Computed values

With DFT-PBEsol, we obtain for ZnHfN2 (space group I-42d) a G_VRH of 48.63 GPa, an isotropic Young's modulus in the Voigt–Reuss–Hill (VRH) scheme of 132.0 GPa, a c11 of 183.0 GPa, a c12 of 131.1 GPa and a c13 of 136.5 GPa. With PET-OMat-S (machine-learned potential), we obtain for Mg2CdZnO4 (space group P-4m2) a G_VRH of 37.60 GPa, an isotropic Young's modulus in the Voigt–Reuss–Hill (VRH) scheme of 101.3 GPa, a c11 of 178.8 GPa, a c12 of 54.90 GPa, a c13 of 97.99 GPa and a c33 of 135.7 GPa. With PET-OMat-S (machine-learned potential), we obtain for Cs2CaBr2I2 (space group I4/mmm) a G_VRH of 5.70 GPa, an isotropic Young's modulus in the Voigt–Reuss–Hill (VRH) scheme of 14.77 GPa, a c11 of 28.20 GPa, a c12 of 6.64 GPa, a c13 of 5.10 GPa and a c33 of 20.16 GPa. With DFT-PBEsol, we obtain for LaSnP2 (space group P4/mmm) a G_VRH of 29.67 GPa, an isotropic Young's modulus in the Voigt–Reuss–Hill (VRH) scheme of 78.44 GPa, a highest Γ-point phonon frequency of the simulation cell of 267.9 cm^-1, a Voigt-Reuss-Hill Poisson ratio ν_VRH of 0.322, a longitudinal sound velocity vl (polycrystalline) of 4.582 km s⁻¹ and a polycrystalline shear wave velocity of 2.348 km s⁻¹. Calculations on Ir2In3 (space group P-3m1) with MACE-MPA-0 (machine-learned potential) yield a G_VRH of 47.22 GPa, an isotropic Young's modulus in the Voigt–Reuss–Hill (VRH) scheme of 125.1 GPa, a c11 of 172.6 GPa, a c12 of 89.10 GPa, a c13 of 83.44 GPa and a c33 of 217.3 GPa. With DFT-PBEsol, we obtain for Pb5S4Se (space group R-3m) a G_VRH of 32.36 GPa, an isotropic Young's modulus in the Voigt–Reuss–Hill (VRH) scheme of 81.99 GPa, a c11 of 99.80 GPa, a c12 of 30.55 GPa and a c13 of 45.68 GPa. With EAM (force field), we obtain for CuCo3Pt2 (space group P2/m) a G_VRH of 54.61 GPa, an isotropic Young's modulus in the Voigt–Reuss–Hill (VRH) scheme of 149.6 GPa, a Voigt-Reuss-Hill Poisson ratio ν_VRH of 0.370, a longitudinal sound velocity vl (polycrystalline) of 4.306 km s⁻¹, a polycrystalline shear wave velocity of 1.957 km s⁻¹ and a θD from elastic constants of 285.0 K. With SevenNet-0 (machine-learned potential), we obtain for Ba2Mg3Al (space group R-3m) a G_VRH of 12.37 GPa, an isotropic Young's modulus in the Voigt–Reuss–Hill (VRH) scheme of 31.91 GPa, a c11 of 43.14 GPa, a c12 of 18.51 GPa, a c13 of 16.99 GPa and a c33 of 37.30 GPa. With PET-MAD-S 1.6 (machine-learned potential), we obtain for PbCdSn2Se4 (space group C2/m) a G_VRH of 21.41 GPa, an isotropic Young's modulus in the Voigt–Reuss–Hill (VRH) scheme of 55.61 GPa, a Voigt-Reuss-Hill Poisson ratio ν_VRH of 0.299, a longitudinal sound velocity vl (polycrystalline) of 3.329 km s⁻¹, a polycrystalline shear wave velocity of 1.783 km s⁻¹ and a θD from elastic constants of 197.8 K. With PET-OMat-S (machine-learned potential), we obtain for Rb2AuBi (space group Cmcm) a G_VRH of 6.28 GPa, an isotropic Young's modulus in the Voigt–Reuss–Hill (VRH) scheme of 16.46 GPa, a Voigt-Reuss-Hill Poisson ratio ν_VRH of 0.310, a longitudinal sound velocity vl (polycrystalline) of 1.989 km s⁻¹, a polycrystalline shear wave velocity of 1.044 km s⁻¹ and a θD from elastic constants of 100.4 K. Calculations on Pb3WO6 (space group C2/m) with MACE-MPA-0 (machine-learned potential) yield a G_VRH of 27.17 GPa, an isotropic Young's modulus in the Voigt–Reuss–Hill (VRH) scheme of 72.57 GPa, a highest Γ-point phonon frequency of the simulation cell of 737.4 cm^-1, a Voigt-Reuss-Hill Poisson ratio ν_VRH of 0.336, a longitudinal sound velocity vl (polycrystalline) of 3.463 km s⁻¹ and a polycrystalline shear wave velocity of 1.723 km s⁻¹. Calculations on Ga2In2As2PSb (space group P2) with DFT-PBEsol yield a G_VRH of 31.14 GPa, an isotropic Young's modulus in the Voigt–Reuss–Hill (VRH) scheme of 79.50 GPa, a Voigt-Reuss-Hill Poisson ratio ν_VRH of 0.277, a hardness (Vickers, empirical estimate) of 4.702 GPa, a longitudinal sound velocity vl (polycrystalline) of 4.345 km s⁻¹ and a polycrystalline shear wave velocity of 2.414 km s⁻¹. With PET-OMAD-S (machine-learned potential), we obtain for In2GaAl2N5 (space group I-4m2) a G_VRH of 77.56 GPa, an isotropic Young's modulus in the Voigt–Reuss–Hill (VRH) scheme of 201.1 GPa, a c11 of 293.3 GPa, a c12 of 66.61 GPa, a c13 of 135.3 GPa and a c33 of 221.3 GPa. With DFT-PBEsol, we obtain for ZrAu4Ag (space group C2/m) a G_VRH of 37.23 GPa, an isotropic Young's modulus in the Voigt–Reuss–Hill (VRH) scheme of 103.4 GPa, a Voigt-Reuss-Hill Poisson ratio ν_VRH of 0.388, a longitudinal sound velocity vl (polycrystalline) of 3.623 km s⁻¹, a polycrystalline shear wave velocity of 1.548 km s⁻¹ and a θD from elastic constants of 200.3 K. Calculations on NaAgS (space group P6_3/mmc) with PET-OMAD-S (machine-learned potential) yield a G_VRH of 14.41 GPa, an isotropic Young's modulus in the Voigt–Reuss–Hill (VRH) scheme of 38.53 GPa, a c11 of 100.7 GPa, a c12 of 73.92 GPa, a c13 of 19.56 GPa and a c33 of 29.20 GPa. Calculations on Ti3Mo2WB6 (space group C2) with MACE-MPA-0 (machine-learned potential) yield a G_VRH of 195.9 GPa, an isotropic Young's modulus in the Voigt–Reuss–Hill (VRH) scheme of 482.1 GPa, a Voigt-Reuss-Hill Poisson ratio ν_VRH of 0.231, a longitudinal sound velocity vl (polycrystalline) of 8.502 km s⁻¹, a polycrystalline shear wave velocity of 5.031 km s⁻¹ and a θD from elastic constants of 759.0 K. Calculations on La2AuCu (space group Pm) with PET-OMat-S (machine-learned potential) yield a G_VRH of 8.23 GPa, an isotropic Young's modulus in the Voigt–Reuss–Hill (VRH) scheme of 23.47 GPa, a Voigt-Reuss-Hill Poisson ratio ν_VRH of 0.426, a longitudinal sound velocity vl (polycrystalline) of 2.752 km s⁻¹, a polycrystalline shear wave velocity of 0.990 km s⁻¹ and a θD from elastic constants of 112.2 K. With MACE-MPA-0 (machine-learned potential), we obtain for LiZn2GaS4 (space group I-42m) a G_VRH of 27.88 GPa, an isotropic Young's modulus in the Voigt–Reuss–Hill (VRH) scheme of 72.28 GPa, a c11 of 81.09 GPa, a c12 of 45.46 GPa, a c13 of 50.08 GPa and a c33 of 79.68 GPa. Calculations on Hg3Se2Te (space group P3m1) with DFT-PBEsol yield a G_VRH of 13.22 GPa, an isotropic Young's modulus in the Voigt–Reuss–Hill (VRH) scheme of 36.26 GPa, a c11 of 65.29 GPa, a c12 of 41.51 GPa, a c13 of 32.91 GPa and a c33 of 78.12 GPa. Calculations on Y2ScAl6 (space group P6/mmm) with PET-OMAD-S (machine-learned potential) yield a G_VRH of 57.69 GPa, an isotropic Young's modulus in the Voigt–Reuss–Hill (VRH) scheme of 137.1 GPa, a c11 of 164.3 GPa, a c12 of 40.66 GPa, a c13 of 45.00 GPa and a c33 of 91.90 GPa. Calculations on MgCd4S2Te3 (space group R3m) with MACE-MPA-0 (machine-learned potential) yield a G_VRH of 13.74 GPa, an isotropic Young's modulus in the Voigt–Reuss–Hill (VRH) scheme of 36.92 GPa, a c11 of 61.09 GPa, a c12 of 28.94 GPa, a c13 of 25.72 GPa and a c33 of 70.85 GPa. With PET-MAD-S 1.6 (machine-learned potential), we obtain for Cu2GeSSe2 (space group Imm2) a G_VRH of 27.18 GPa, an isotropic Young's modulus in the Voigt–Reuss–Hill (VRH) scheme of 72.06 GPa, a Voigt-Reuss-Hill Poisson ratio ν_VRH of 0.325, a longitudinal sound velocity vl (polycrystalline) of 4.467 km s⁻¹, a polycrystalline shear wave velocity of 2.272 km s⁻¹ and a θD from elastic constants of 277.1 K. Calculations on RhPt4Au4 (space group I4/mmm) with PET-OMat-S (machine-learned potential) yield a G_VRH of 41.84 GPa, an isotropic Young's modulus in the Voigt–Reuss–Hill (VRH) scheme of 116.9 GPa, a c11 of 253.5 GPa, a c12 of 138.0 GPa, a c13 of 173.1 GPa and a c33 of 222.4 GPa. With DFT-PBEsol, we obtain for RbSr2TaO5 (space group Immm) a G_VRH of 53.74 GPa, an isotropic Young's modulus in the Voigt–Reuss–Hill (VRH) scheme of 137.8 GPa, a Voigt-Reuss-Hill Poisson ratio ν_VRH of 0.281, a longitudinal sound velocity vl (polycrystalline) of 5.406 km s⁻¹ and a polycrystalline shear wave velocity of 2.981 km s⁻¹. With MACE-MPA-0 (machine-learned potential), we obtain for Ba2AgAuO4 (space group C2/m) a G_VRH of 25.01 GPa, an isotropic Young's modulus in the Voigt–Reuss–Hill (VRH) scheme of 66.81 GPa, a Voigt-Reuss-Hill Poisson ratio ν_VRH of 0.335, a longitudinal sound velocity vl (polycrystalline) of 3.759 km s⁻¹, a polycrystalline shear wave velocity of 1.871 km s⁻¹ and a θD from elastic constants of 235.5 K. Calculations on Ca3Zn3Bi2SbH3 (space group R3) with PET-MAD-S 1.6+D3(BJ) (machine-learned potential) yield a G_VRH of 27.70 GPa, an isotropic Young's modulus in the Voigt–Reuss–Hill (VRH) scheme of 69.44 GPa, a highest Γ-point phonon frequency of the simulation cell of 1404 cm^-1, a formation energy referenced to the P3m1 phases of CaZnSbH and CaZnBiH of 0.056 meV/atom, a Voigt-Reuss-Hill Poisson ratio ν_VRH of 0.254 and a longitudinal sound velocity vl (polycrystalline) of 3.733 km s⁻¹. With MACE-MPA-0 (machine-learned potential), we obtain for NbAg2Au (space group I4/mmm) (remark: doubtful: it relaxed to a cell whose proportions differ from the given one's by over 8%) a G_VRH of 37.66 GPa, an isotropic Young's modulus in the Voigt–Reuss–Hill (VRH) scheme of 102.9 GPa, a c11 of 164.4 GPa, a c12 of 123.8 GPa, a c13 of 113.3 GPa and a c33 of 136.5 GPa. With DFT-PBEsol, we obtain for GaAlB2Sb4 (space group Pmm2) a G_VRH of 43.08 GPa, an isotropic Young's modulus in the Voigt–Reuss–Hill (VRH) scheme of 107.6 GPa, a highest Γ-point phonon frequency of the simulation cell of 517.9 cm^-1, a formation energy referenced to the Pmm2 phases of GaAl3Sb4 and GaB3Sb4 of 102.3 meV/atom, a Voigt-Reuss-Hill Poisson ratio ν_VRH of 0.249 and a hardness (Vickers, empirical estimate) of 6.505 GPa. With SevenNet-0 (machine-learned potential), we obtain for TiCu3 (space group Pm-3m) a G_VRH of 20.24 GPa, an isotropic Young's modulus in the Voigt–Reuss–Hill (VRH) scheme of 56.27 GPa, a c11 of 113.1 GPa, a c12 of 71.97 GPa, a c44 of 20.03 GPa and a Voigt-Reuss-Hill Poisson ratio ν_VRH of 0.391. Calculations on MgZr2Al (space group I4/mmm) with PET-MAD-S 1.6 (machine-learned potential) yield a G_VRH of 37.16 GPa, an isotropic Young's modulus in the Voigt–Reuss–Hill (VRH) scheme of 96.39 GPa, a c11 of 108.7 GPa, a c12 of 69.81 GPa, a c13 of 63.69 GPa and a c33 of 102.2 GPa. Calculations on SnSi4Ge2C (space group Cm) with DFT-PBEsol yield a G_VRH of 48.74 GPa, an isotropic Young's modulus in the Voigt–Reuss–Hill (VRH) scheme of 123.9 GPa, a highest Γ-point phonon frequency of the simulation cell of 718.8 cm^-1, a formation energy referenced to the Cm phases of SnSi6C and SnGe6C of 7.156 meV/atom, a Voigt-Reuss-Hill Poisson ratio ν_VRH of 0.271 and a hardness (Vickers, empirical estimate) of 7.360 GPa. With DFT (LDA), we obtain for Si3GeSn2 (space group I-4m2) a G_VRH of 44.40 GPa, an isotropic Young's modulus in the Voigt–Reuss–Hill (VRH) scheme of 110.2 GPa, a c11 of 136.2 GPa, a c12 of 26.00 GPa and a c13 of 49.63 GPa.